{"formula": "amorphous InGaZnO4 (cooled at 270 K/ps)", "case": "O atom (of a hydroxyl; neighbours Zn at 2.09 Å (which has 4 O), In at 2.18 Å (5 O), In at 2.23 Å (5 O); H at 1.027 Å; 1.03 Å from the defect) at interstitial H (charge +1; as a hydroxyl; nearest metals In at 2.4 Å, In at 2.6 Å, Zn at 2.8 Å, Zn at 2.8 Å and Ga at 2.8 Å)", "xc": "r2SCAN with a full core hole", "remark": "such values missed their lab check; a learned potential made the glass", "shift in the O K-edge absorption threshold with respect to the same atom without the defect [eV]": 1.81, "O K-edge NEXAFS centroid shift referenced to the same atom without the defect [eV]": 0.88}